Computed values

With DD-r2SCAN, we obtain for the Cd_Ga–Si_Ga center in zinc blende gallium phosphide (most favourable atomic arrangement for each defect charge) (remark: not checked against measurements) a relaxation volume in charge state 0 of 5.0 Å³, a minimum dE_f/dε over defect orientations for biaxial tensile strain in the (001) plane, charge state 0 of -40 meV/%, a maximum dE_f/dε over defect orientations for biaxial tensile strain in the (001) plane, charge state 0 of -29 meV/%, a rate of change of the formation energy with uniaxial-stress tensile strain along [110], q = 0, lowest value over orientations of -21 meV/% and a strain derivative of the defect formation energy for uniaxial stress along [110] (tensile strain positive), charge state 0, maximum over defect orientations of -13 meV/%.
Calculations on a substrate-free Hf₀.₅Zr₀.₅O₂ film 6 cation layers thick, cut parallel to the (001) plane of the antipolar Pbca crystal (Miller indices w.r.t. a = 10.0, b = 5.2, c = 5.1 Å, alternating Hf/Zr planes, clean, 1 V_O and 2 Y_Hf per 53 Å², dopants in the outermost cation plane) with r2SCAN+rVV10 (remark: this method missed its lab check; includes a lasting rearrangement of the host; includes a rearrangement of a face with the dopants in the middle) yield a segregation energy of Y dopants from mid-film sites (negative if energetically favourable) of -0.718 eV per Y.